- NiIrP in No. 62: r²SCAN average volume per atom 13 Å³/atom